Calculated properties

- CCCHCHCC* dissociation into CCHCHCC* and C* on Mo(321): RPBE//rev-vdW-DF2 (remark: not checked against measurements) ΔrE for separately adsorbed species 0.01 eV
- (2×1)-reconstructed Si(100) carrying one Cl on every dimer atom, etch step (*Ge)SiCl3 + HCl(g) → *GeH + SiCl4(g) (HCl breaking the last Si-Ge back bond; once the site has reacted with 2 Cl2; Ge in place of two of the site's Si neighbours), 1.18 nm^2 surface supercell: RPBE//r2SCAN+rVV10 (remark: not checked against measurements; includes the strain of a crowded layer; other bonds change too) ΔE_rxn (separated reactants → separated products) -4.00 eV, energy of the adsorbed product state with respect to the separated reactants -3.76 eV, energy change on desorption of the gaseous product -0.23 eV
- SiHCl₃* → SiHCl₂* + Cl* on Rh(111): rev-vdW-DF2 (remark: not checked against measurements) ΔrE for separately adsorbed species -1.72 eV
- bare Ru(0001), reaction HfCp(NMe2)3 → Hf(C5H5)(NMe2)2* + NMe2* (HfCp(NMe2)3 = (cyclopentadienyl)tris(dimethylamido)hafnium) at a full inhibitor layer of diethyl sulfide (bound by Et2S → C2H5S* + C2H5*; 2.5 per nm²), 1.57 nm² cell: optB88-vdW//r2SCAN+rVV10 (remark: not checked against measurements; the inhibitors move aside, over an unknown barrier) reaction energy with the products still adsorbed, referenced to the separated reactants 1.18 eV
- OH-terminated amorphous InGaZnO₄ (6.9 OH nm⁻²), reaction [C4H9S]* + Ru(tmm)(CO)3 → [C4H9S]Ru(tmm)(CO)2* + CO (Ru(tmm)(CO)3 = tricarbonyl(trimethylenemethane)ruthenium) at a full inhibitor layer of butanethiol (bound by BuSH + OH* → C4H9S* + H2O; 5.2 per nm²), less one molecule per cell,, simulation cell cross-section 1.16 nm²: HSE06-D3(BJ)//r2SCAN+rVV10 (remark: not checked against measurements; one patch of a glass that a learned potential made; the slab has a lower form) reaction energy with the products still adsorbed, referenced to the separated reactants 1.50 eV
- W(110) with 0.9×10¹⁴ Br/cm² on its terrace, etch step *W + *Br → WBr(g) (the W is an adatom, and takes Br from the terrace), 1.13 nm^2 surface supercell: RPBE//r2SCAN+rVV10 (remark: not checked against measurements; the open-shell product is less sure) energy change of reaction through to fully separated products 6.17 eV, energy change on desorption of the gaseous product 5.97 eV, desorption energy of the gaseous product from its lowest adsorbed form found 6.33 eV
- amorphous SiO2 with 4.1 OH per nm², reaction O-H* + IiPr → O* and (IiPr·H)* (IiPr = 1,3-diisopropylimidazol-2-ylidene), 1.45 nm² cell: optB88-vdW//r2SCAN+rVV10 (remark: not checked against measurements; one patch of a glass that a learned potential made; the reference surface relaxed to a lower form; the slab has a lower form) reaction energy with the products still adsorbed, referenced to the separated reactants -2.75 eV
- hydrogenated amorphous silicon, with 10% H (modelled as H12Si108), reaction Si-H + H2O → Si-OH + H2 of one molecule with one Si-H bond, at one 1.5 Å bond picked for a low transition state, with the attacked Si bonded to H at 1.50, Si at 2.30, Si at 2.32 and Si at 2.32 Å, and the leaving H to 1 Si: r2SCAN+rVV10 (remark: this method missed its lab check on reaction energies; a learned potential made the glass; some cells of the glass have a lower form) energy change on reaction (starting from the free gas and the empty glass, by-product lost to the gas phase, negative if energetically favoured) -0.78 eV
- a-Si₃N₄ with 4.3 NH₂/nm² and 4.3 NH/nm², reaction N-H* + AlH3(NMe3) → N-AlH2(NMe3)* + H2 (AlH3(NMe3) = trihydrido(trimethylamine)aluminium), simulation cell cross-section 1.16 nm²: optB88-vdW//r2SCAN+rVV10 (remark: not checked against measurements; its edge-sharing tetrahedra may be unusually reactive; one patch of a glass that a learned potential made; the slab has a lower form) reaction energy with the products still adsorbed, referenced to the separated reactants -1.24 eV, ΔE_rxn (separated reactants → separated products) -1.10 eV, reaction energy including product desorption, relative to the separated reactants, with the surface annealed -1.32 eV, gaseous product desorption energy 0.14 eV
- bare monoclinic HfO2(001), etch step *OH + *OH → *O + H2O(g) (H2O forming from OH and a neighbouring OH; once the site has reacted with 2 HBr), 1.06 nm² cell: rev-vdW-DF2//r2SCAN+rVV10 (remark: not checked against measurements; the initial surface may have a lower form; the surface is metastable, as it has a lower form) energy change of reaction through to fully separated products 1.66 eV
- CH₂CHCHCH* → CHCHCHCH* + H* on the Al-terminated θ-CuAl₂(001) surface: r2SCAN+rVV10//rev-vdW-DF2 (remark: not checked against measurements) ΔrE for separately adsorbed species 0.76 eV
- Ir(111) with 1.0 Cl per nm² on its terrace, etch step *Ir + *Cl → IrCl(g) (the Ir is an adatom, and takes Cl from the terrace), 1.02 nm² cell: r2SCAN+rVV10 (remark: not checked against measurements) reaction energy with the adsorbed products as the final state -0.37 eV, reaction energy to the adsorbed product in its lowest form found -1.03 eV
- Rh(CH₂CHCH)(CO)₂* → Rh(CO)₂* + CH₂CHCH* on Al/Rh-terminated RhAl(110): optB88-vdW//rev-vdW-DF2 (remark: this method puts whole depositions too far uphill) ΔrE for separately adsorbed species 0.20 eV
- the reaction TaF5* + SiCl3* → TaF4* + SiCl3F* on Si-terminated TaSi2(10-12): rev-vdW-DF2 (remark: this method puts whole depositions too far uphill) ΔrE for separately adsorbed species 0.07 eV
- amorphous Al2O3 with 7.2 OH per nm², reaction O-H* + benzaldehyde → O-(benzaldehyde·H)*, 1.11 nm² cell: rev-vdW-DF2//r2SCAN+rVV10 (remark: not checked against measurements; one patch of a glass that a learned potential made; other bonds change too; the path is probably at a poor site; the slab has a lower form) reaction energy to the adsorbed products relative to the separated reactants (annealed surface) -0.79 eV
- surface step Mo(C₆H₆)(ads) → Mo(ads) + C₆H₆(ads) on tetragonal-phase MoSi₂(112) with Si termination: RPBE//rev-vdW-DF2 (remark: this method puts whole depositions too far uphill) ΔrE for separately adsorbed species 1.64 eV